Computed values

yttrium scandium gallium nitride (YSc2GaN4) (No. 47), with the lattice vectors of YSc2InN4 | HSEsol | calculated direct band gap: 1.560 eV
Mo4AlGeC2 (No. 187) | optPBE-vdW | ΔEf: -0.14 eV per atom